HSE06 run on calcium indium gallium nitride (Ca₂InGaN₂) in P4mm, no. 99, at a pressure of 6 GPa finished: volume per atom = 16.0 Å³/atom
HSE06 run on tantalum niobium tungsten oxide (Ta₂NbWO₆) in R3, no. 146 (remark: doubtful: the cell and its end members may not have kept one structure) finished: Nb₃WO₆–Ta₃WO₆ mixing energy (R3 endmembers as reference) = -6.514 meV per atom
DD-RSH-CAM run on NaLiSc2Se4 in I-4 finished: theoretical minimum direct band gap = 4.637 eV
PBEsol run on Au5Pb in R32 finished: mass per unit volume = 17.80 g/cm^3, average nearest-neighbour interatomic distance = 2.883 Å, cell parameter a = 5.149 Å, unit cell dimension c = 14.53 Å, ⟨d⟩ from the Au site to its 12 NNs = 2.971 Å
PBEsol+DMFT run on Ge₂Ir₃Mn₃Mo₃Si in Imm2, no. 44 finished: largest persistent d-electron local moment in the paramagnet = 2.791 Bohr magnetons, largest instantaneous d-shell moment m_inst = 3.110 Bohr magnetons
optPBE-vdW run on Sc-Cu-Sn compound ScCuSn in P6₃mc, no. 186 finished: electronic density of states near the Fermi level (within about 0.2 eV) = 0.212 states/eV per atom
PBEsol run on tungsten hafnium vanadium oxide (WHfVO₆) in P2, no. 3 finished: lowest optical phonon frequency at Γ (imaginary shown as negative) = 37.57 cm-1
HSE06 run on lutetium tantalate in P2/c, no. 13, under uniaxial strain of +2.4% in the [010] direction, other dimensions fixed finished: average nearest-neighbour interatomic distance = 1.974 Å, minimum distance from Lu to its nearest neighbors = 2.206 Å, distance from Lu to its farthest first-shell neighbor = 3.089 Å
HSE06 run on B19 AuTi in Pmma, no. 51, under biaxial strain of -3% in the (100) plane finished: magnetic moment = 0.65 Bohr magnetons per atom
revTPSS run on silver tin antimonide (AgSnSb) in F4̄3m, no. 216 finished: heat of formation = 0.03 eV/atom
PBEsol run on wurtzite magnesium selenide, under biaxial strain of +1.5% in the (112̄0) plane finished: low-frequency dielectric constant = 7.4
PBEsol run on sodium bismuth tin oxide (NaBiSn₂O₆) in R3, no. 146 finished: theoretical minimum direct band gap = 2.726 eV
r2SCAN run on K2GeF6 in Fm-3m finished: CBM effective mass = 0.67 mₑ
LDA run on TaPt3 in P4/mmm finished: heat of formation = -0.46 eV/atom
EAM (force field) run on PdCu2 in C2/m (remark: without LO-TO splitting) finished: highest optical phonon frequency at Γ = 246 cm-1
SevenNet-0 (machine-learned potential) run on sodium iron bismuth oxide (NaFe₂BiO₆) in R3, no. 146 (remark: doubtful: it relaxed to a cell whose proportions differ from the given one's by over 8%) finished: compression modulus = 111 GPa